Computed values

Mn3Am2Sb4S12 [C2/m] / r2SCAN / size of the spin moment per manganese atom with spin-orbit interaction included 4.15 μB / size of the spin moment per americium atom with spin-orbit interaction included 5.93 μB
YBi(BO3)2 [R-3] / r2SCAN / electron DOS mass m_de 2.3 m_0 / N_c at 300 K 8.8e+19 cm⁻³ / energy distance from the lowest conduction band to the next 0.67 eV / effective mass of a hole (m*_h) 2.3 m_0 / m_h* (DOS) 7.5 m_0 / valence band effective density of states N_v at 300 K 5.1e+20 cm⁻³
Sr5Zn2Ga [No. 140] / r2SCAN / shear modulus 14.0 GPa / Young modulus 35.1 GPa / Poisson ratio (ν) 0.25 / theoretical density 3.73 g/cm^3 / K 23.8 GPa / A_U 0.17
Mg3Ga2Cr12Se24 [No. 119] / r2SCAN / avg. Bader charge (Mg) 1.65 e / avg. Bader charge (Ga) 1.09 e / avg. Bader charge (Cr) 1.28 e / avg. Bader charge (Se) -0.94 e
Ba8RhPdPt2 [No. 65] / r2SCAN / shear modulus 10.8 GPa / Young modulus 28.1 GPa / Poisson ratio (ν) 0.30 / theoretical density 5.44 g/cm^3 / K 23.7 GPa / A_U 0.17
Ca2Cu4SnGe3 [No. 115] / r2SCAN / Ca 3d projected DOS at the Fermi level (states/eV per Ca atom) 0.27 / Cu 3d projected DOS at the Fermi level (states/eV per Cu atom) 0.14 / Sn 5s projected DOS at the Fermi level (states/eV per Sn atom) 0.081 / Sn 5p projected DOS at the Fermi level (states/eV per Sn atom) 0.33 / Ge 4s projected DOS at the Fermi level (states/eV per Ge atom) 0.049 / Ge 4p projected DOS at the Fermi level (states/eV per Ge atom) 0.50
Y3Cu2Ga [P-3m1] / r2SCAN / lightness in the CIE L*a*b* color space 73 / a* (CIELAB colour) 1 / CIELAB b* 2 / CIELAB chroma C* 2
CuAs3O8 [No. 12] / r2SCAN / calculated smallest direct gap 0.24 eV
BaIr2GaB [No. 107] / r2SCAN / shear modulus 49.8 GPa / Young modulus 124 GPa / Poisson ratio (ν) 0.25 / theoretical density 10 g/cm^3 / K 74.6 GPa / A_U 1.3
MnFe6Ga6 [No. 71] / r2SCAN / compression modulus 132 GPa
La7Ru3 [No. 62], 99Ru Mössbauer spectrum / r2SCAN / ⟨δ⟩ relative to Ru metal 0.15 mm/s
Sc5PdAu4 [No. 123] / r2SCAN / ε″ (interband, 0.5 eV) 57 / ε″ (interband, 0.75 eV) 23 / ε″ (interband, 1 eV) 9.4 / ε″ (interband, 1.25 eV) 5.5 / ε″ (interband, 1.5 eV) 5.4 / ε″ (interband, 2 eV) 4.5
CsCl-type CaPd / r2SCAN / Ca 3d projected DOS at the Fermi level (states/eV per Ca atom) 0.26 / Pd 4d projected DOS at the Fermi level (states/eV per Pd atom) 0.14
VRu [No. 10] / r2SCAN / V 3d projected DOS at the Fermi level (states/eV per V atom) 0.57 / Ru 4d projected DOS at the Fermi level (states/eV per Ru atom) 0.26
Ba2ScSnO6 [No. 225] / r2SCAN / size of the spin moment per oxygen atom with spin-orbit interaction included 0.17 μB / total spin magnetization with SOC 1.00 μB per formula unit
K3NaRe2O9 [No. 194] / r2SCAN / electron occupation of the 3p subshell per potassium atom 6.0 / occupied K 3p band center relative to the valence band maximum -12.12 eV / electron occupation of the 5d subshell per rhenium atom 3.8 / occupied Re 5d band center relative to the valence band maximum -5.44 eV / electron occupation of the 2p subshell per oxygen atom 4.8 / occupied O 2p band center relative to the valence band maximum -2.87 eV